Simulation summary

We ran optB88-vdW//rev-vdW-DF2 on the reaction AlH3(N(CH3)3)* → AlH2(N(CH3)3)* + H* on Rh(111) precovered with 1.3 hfac per nm² (1.57 nm² cell, hfac: hexafluoroacetylacetonate) (remark: the same calculation in rev-vdW-DF2 missed its lab check on clean surfaces' barriers) and found that its apparent activation barrier, referenced to the gas-phase reactant is -4.49 eV. When orthorhombic antipolar ZrO2 (space group No. 61, Pbca) containing magnesium on 6.25% of its cation sites and charge-balancing oxygen vacancies on 3.12% of its O sites (ε_xx = ε_yy = -2% referred to the polar phase's (001) plane, this phase's own lowest-energy orientation, one SQS realization, Zr30Mg2O62) is calculated with r²SCAN+rVV10 (remark: not checked against measurements), the calculated band gap (counting any defect levels) is 4.2 eV. When interstitial He (He(i)) diffusion in tantalum(IV) carbide in Fm-3m is calculated with DFT-r2SCAN (remark: not checked against measurements; the barrier differs much at the rougher settings that chose the path), the 3D migration energy barrier E_m without zero-point correction is 0.67 eV and the 3D migration energy barrier E_m with zero-point correction is 0.64 eV. We ran r²SCAN+rVV10 on rev-vdW-DF2 geometries on an ordered monolayer of the thiol C11H25NS (R-SH → RS* + H*, R = 11-aminoundecyl, H* on a surface anion) on bare (101)-oriented anatase TiO2 substrate (3.45 molecules/nm², 2 per cell) (remark: this kind of calculation missed its lab check; such changes were mostly too negative; protons moved, so the layer isn't quite the equation's product) and found that its coating-induced vacuum level shift without band bending is -0.54 eV. When a shorted capacitor of wurtzite Al0.67Sc0.33N (0001) between Ti-ended TiN(111) electrodes (8 cation planes thick, ordered alloy with zigzag chains of the rarer cation, rock-salt TiN strained to fit the film, abrupt single-domain model, polarized from bottom to top, with one N vacancy in the layer of cation plane 6 from the bottom, one per 55 Å², neutral cell, planes counted from the interface that the polarization points away from) is calculated with r²SCAN+rVV10 (remark: not checked against measurements; the electrode is strained by up to 5.6%), the N(E_F) in cation plane 1 is 0.048 per eV per cation, the N(E_F) in cation plane 2 is 0.0080 per eV per cation, the N(E_F) in cation plane 3 is 0.00085 per eV per cation, the N(E_F) in cation plane 4 is 0.00016 per eV per cation, the N(E_F) in cation plane 5 is 0.00014 per eV per cation and the N(E_F) in cation plane 6 is 0.00075 per eV per cation. We ran PBEsol at r²SCAN's lattice on B on C's site next to N on C's site in C in Fd-3m (charge -1, Cs symmetry, atom: the defect's B, with 1 N and 3 C as neighbours) and found that its largest wavenumber from the one-atom partial Hessian (rest of the lattice frozen) is 1011 1/cm. We ran DFT-r2SCAN on wurtzite-structure AlN containing 8.33 at.% magnesium and 8.33 at.% hafnium relative to total cations ((0001) film with ε_xx = ε_yy = -2% in the film plane, one Al40Mg4Hf4N48 SQS supercell, all dipoles reversed together via the layered hexagonal structure) (remark: not checked against measurements) and found that its energy barrier for polarization reversal is 479.0 meV per formula unit, its energy of the switched state relative to the initial state, with the dopant sites unchanged is 6.2 meV per formula unit and its c-axis spontaneous polarization, half the polarization change on switching is 135.0 μC/cm2. We ran HSE06+rVV10 on r²SCAN+rVV10 geometries on one Rh atom on free-standing monolayer 1T-ZrS2 with two S vacancies, one in each face and as close as they can be (remark: not checked against measurements; the empty opening is metastable; assumes that the spin changes freely; leaving the opening costs more) and found that its activation energy for penetration of the sheet from its lowest-energy site is 1.37 eV. When HfO2 (Pca2₁) doped with Sn at 6.25% of the cation sublattice (one Hf30Sn2O64 quasi-random supercell as a single-domain (001) film, equibiaxial strain of 0%, Voigt axes set with 1 on the long axis and 3 on the polarization vector counted from the fluorite structure) is calculated with DFT-PBEsol (remark: not checked against measurements), the stiffness coefficient C11 is 363 GPa, the stiffness coefficient C22 is 393 GPa, the stiffness coefficient C33 is 383 GPa, the stiffness coefficient C23 is 127 GPa, the stiffness coefficient C13 is 104 GPa and the stiffness coefficient C12 is 142 GPa. We ran r²SCAN-D4/SMD//B3LYP-D4 with no outer waters on the conversion of [TeO(OH)2(H2O)] to [Te(HO2)(OH)3] in water with uptake of H2O2 and release of H2O (ligand, in any protonation state: peroxide) (remark: not checked against measurements, and ωB97M-V/SMD's mean absolute error on binding constants is 9.3 log units) and found that its log K_eq at 25 °C is 1.2. When the reaction of SiH(OH)2-NHSiH3 (cluster model of silicon nitride) with HO2⁻ in water that cleaves the Si-N bond of the cluster while leaving the O-O bond of HO2⁻ intact (with 3 extra explicit water molecules and 1 M etchant, via an associative route) is calculated with ωB97M-V/C-PCM//B3LYP-D4 (remark: this method missed its lab check; the change with temperature is unreliable; ωB97M-V's Si-N barriers are far below those from measured etch rates), the base-10 logarithm of the per-bond Eyring rate in s⁻¹ at 80 °C and an etchant concentration of 1 mol L⁻¹ is 6.8. When P on Si's site with added H near the interface of Si4O5N2 on Si(001) (1.0 Å into the Si from interface 1) is calculated with HISS (remark: one site in one model; shallow levels aren't counted), the thermodynamically stable charge state with the Fermi level at the Si valence band maximum is 2 e and the most stable charge state for a Fermi level at the Si conduction-band edge is 0.00 e. When Re solute in niobium disilicide in P6222 (chemical-potential range limited by precipitation of the pure elements or by vacancies forming spontaneously, without other compounds as competing phases) is calculated with DFT-r2SCAN (remark: this method missed its lab check), the activation energy for Nb-vacancy-mediated diffusion at equilibrium under Nb-rich conditions, referenced to the most stable site is 8.92 eV and the equilibrium activation energy Q for diffusion via Nb vacancies in the Si-rich limit, measured from its lowest-energy site is 7.32 eV. We ran r²SCAN+rVV10 on an unsupported 2-cation-layer (111) slab cleaved from ferroelectric o-HfO2 (Pca21) (top and bottom surfaces each losing 4 O per 45 Å² cell and gaining 2 F per O lost, polar direction c) (remark: not checked against measurements; includes the effect of the field from its faces' net charge; it may have no barrier to the lower form; only metastable) and found that its area-normalized excess energy ΔE/2A (average of both faces, relative to the crystal and free HF and H2O at 0 K) is -0.724 J/m², its energy with respect to the bulk monoclinic (P21/c) phase and isolated HF and H2O molecules at 0 K is -462.8 meV per cation, its total-energy change per oxygen atom of the bare film replaced by 2 F, with uptake of HF and release of H2O (exothermic if negative) is -1.631 eV and its E − E_min (E_min: lowest energy found for this film) is 213 meV per cation. We ran binary-encounter-Bethe (BEB) theory on G0W0 levels//ωB97X-D3(BJ) on gaseous PtO (name: platinum monoxide) (remark: not checked against measurements) and found that its maximum of the total ionization cross section σ_ion(E) for electron collisions is 8.34 Å² and its electron energy at the peak of the ionisation cross section is 78 eV. When AlH2Cl(ads) → AlHCl(ads) + H(ads) on Al-terminated Ni2Al3(10-11) is calculated with r²SCAN+rVV10//rev-vdW-DF2 (remark: this method puts whole depositions too far uphill), the energy of reaction with all species adsorbed separately is -0.03 eV.